formula & symmetry & system & method & remark & electron work function [eV] & observed \\
\hline
Ir & Fm-3m & (111) surface, 15.5 Å slab, relaxed in the 1×1 cell, cut between atomic planes 2.22 Å apart & r²SCAN & - & 5.51 & Ir (fcc, Fm-3m): work function 5.76 eV (single crystal, (111) face, field emission retarding potential) \\
Mo(110) with Ta in a quarter of its top layer & - & - & r2SCAN+rVV10 & the added element's arrangement is assumed & 4.79 & - \\
CoSi2 & - & (3 3 1) facet, unreconstructed fluorite lattice, miscut from (111), terraces capped by a whole Si-Co-Si triple layer, second most favourable edge in PBEsol with chemical potentials halfway between their limits, 4-coordinate Si as the most undercoordinated atom, 1 additional Si atom per repeat compared with the bulk and terraces & GGA-PBEsol & not checked against measurements & 5.24 & - \\
CuAl & C2/m, #12 & (2 0 1) facet, outer planes as cut: AlCu/Al/Cu2/Cu at depths of 0.0/0.1/0.7/0.8 Å, axes: 12.1 × 4.1 × 6.9 Å & optB88-vdW//rev-vdW-DF2 & not checked against measurements & 4.50 & - \\
Ti5Si3 & P6_3/mcm, #193 & (0001) facet, outer planes as cut: Ti3Si3/Ti2/Ti3Si3/Ti2 at depths of 0.0/1.3/2.6/3.8 Å & RPBE//rev-vdW-DF2 & not checked against measurements & 4.22 & Ti5Si3 (P63/mcm): work function 3.71 eV \\
VSi2 & P6_222, #180 & (10-10) facet, outer planes as cut: Si2/V/Si2/Si at depths of 0.0/0.6/1.3/1.9 Å & rev-vdW-DF2 & not checked against measurements & 4.90 & VSi2 (P6222): work function 3.2 eV (298 K) \\
W(110) under 1.5% of biaxial tension & - & - & RPBE & - & 4.61 & - \\
RuAl & Pm-3m & (2 -1 1) surface, unreconstructed, vicinal to Al-ended (100), third lowest-energy edge termination in PBEsol at midway chemical potentials, whose least coordinated atom is Ru with 8 neighbours, with 1 fewer Al atom per period than the crystal and its terraces would have & GGA-PBEsol & not checked against measurements & 4.63 & - \\
PtSi & Pnma, #62 & (1 0 2) facet, outer planes as cut: Si/Pt/Si2/Pt at depths of 0.0/0.1/0.4/0.7 Å, axes: 5.7 × 3.6 × 6.0 Å & optB88-vdW//rev-vdW-DF2 & not checked against measurements & 4.97 & PtSi (Pnma): work function 5.4 eV (approximate mid-value of reported values) \\
Ta(110) covered with two pseudomorphic monolayers of Nb & - & - & GGA-PBEsol & the added element's arrangement is assumed & 4.59 & - \\
Ni2Si & Pnma, #62 & (0 1 1) facet, outer planes as cut: Ni2/Si2/Si2/Ni2 at depths of 0.0/0.2/1.1/1.2 Å, axes: 5.0 × 3.7 × 7.0 Å & r2SCAN+rVV10//rev-vdW-DF2 & not checked against measurements & 5.02 & Ni2Si (Pnma): work function 4.94 eV \\
C & Fd-3m, #227 & (1 0 0) facet, 19.6 Å slab model cut between planes separated by 0.89 Å, atomic positions optimized in a (1×1) cell & r²SCAN & - & 6.83 & work function 3.7 eV (diamond, single crystal, (100) face) \\